[vdW-DF-cx] Ta2MoWSi2C6 [No. 8], (001) biaxial strain, ε∥ = +2.4%, ε⊥ = 0: density of states within about 0.4 eV of the Fermi energy = 0.445 states/eV per atom
[DFT-r2SCAN] Hf7Ni6 [No. 166]: density of states within about 0.4 eV of the Fermi energy = 0.938 states/eV per atom
[DFT-r2SCAN] ZrTiMn2Co2 [No. 20] (remark: doubtful): density of states within about 0.4 eV of the Fermi energy = 0.804 states/eV per atom, DOS spin polarization near EF = -17.66 %, highest spin magnetic moment among all atomic sites = 2.559 μB
[BEEF-vdW] MnFeGe2 [P4/mmm], P4/mmm order with 67% unlike pairs: density of states within about 0.4 eV of the Fermi energy = 0.780 states/eV per atom, DOS spin polarization near EF = -32.36 %, highest spin magnetic moment among all atomic sites = 0.966 μB
[DFT-r2SCAN] W3AgO8 [C2/m]: density of states within about 0.4 eV of the Fermi energy = 0.303 states/eV per atom
[DFT-r2SCAN] RhNiPt2Al4 [No. 44], -2.4% [010] uniaxial strain, lateral dimensions fixed: density of states within about 0.4 eV of the Fermi energy = 0.393 states/eV per atom, ΔE vs. the undeformed cell = 5.338 meV per atom, uniaxial stress (tension positive) = -5.549 GPa
[DFT-PBEsol] MnFe2PtNi2 [No. 99], (001) plane strained biaxially by +1% (remark: doubtful): density of states within about 0.4 eV of the Fermi energy = 0.949 states/eV per atom, highest spin magnetic moment among all atomic sites = 3.273 μB, ΔE vs. the undeformed cell = 1.509 meV per atom, mean in-plane stress σ∥ (positive = tensile) = 2.134 GPa
[DFT-PBEsol] NiPd3Au3Al [No. 5] (remark: doubtful): density of states within about 0.4 eV of the Fermi energy = 0.533 states/eV per atom
[DFT-r2SCAN] LuPo [No. 166]: density of states within about 0.4 eV of the Fermi energy = 0.575 states/eV per atom, highest Gamma-point phonon wavenumber of the calculated cell = 119.6 cm⁻¹
[DFT-r2SCAN] MnCo2Al2Ga2 [No. 22] (remark: doubtful): density of states within about 0.4 eV of the Fermi energy = 0.436 states/eV per atom, DOS spin polarization near EF = -5.00 %, highest spin magnetic moment among all atomic sites = 2.820 μB
[DFT (LDA)] FePtF6 [No. 163], in the ferromagnetic phase: density of states within about 0.4 eV of the Fermi energy = 0.431 states/eV per atom, DOS spin polarization near EF = -94.25 %, highest spin magnetic moment among all atomic sites = 3.766 μB
[DFT (LDA)] MoMnAs [No. 215], +1.5% axial strain in the [110] direction: density of states within about 0.4 eV of the Fermi energy = 0.493 states/eV per atom